Simulation summary

Compound	Case	Method	Remark	Result
silicon-I	selenium on a lattice site neighboring the fluorine interstitial, charge +1, atom: Se with 6 Si at 2.40 to 3.04 Å and 1 F at 2.49 Å, part of the defect	PBEsol ΔSCF on r2SCAN geometries	such values missed their lab check, which had only other elements; one k-point can split like atoms by about 0.3 eV; less sure, as charge may have moved towards the hole	Se 3d BE shift referenced to the selenium-on-silicon defect with charge 0 0.09 eV
2H-tungsten diselenide	tungsten divacancy, 2H polytype, at the measured lattice, charge 0, atom: Se with 2 Se at 2.49 to 2.59 Å and 1 W at 2.51 Å, bonded to the defect's own Se	r2SCAN ΔSCF	such values missed their lab check, which had only other elements	Se 3d XPS chemical shift relative to the defect-free host 0.21 eV; Se 3d initial-state CLS vs. defect-free bulk 0.74 eV; final-state contribution to the Se 3d core-level shift relative to the perfect crystal -0.53 eV
diamond (carbon)	selenium on a lattice site, charge 0, atom: Se with 7 C at 1.83 to 2.38 Å, part of the defect	r2SCAN ΔSCF	such values missed their lab check, which had only other elements	Se 3d BE shift referenced to the selenium-on-carbon defect with charge +2 -4.84 eV; initial-state contribution to the Se 3d core-level shift relative to substitutional Se on the C site in charge state +2 -4.56 eV; final-state relaxation contribution to the Se 3d BE shift (reference: Se on the C sublattice at charge +2) -0.28 eV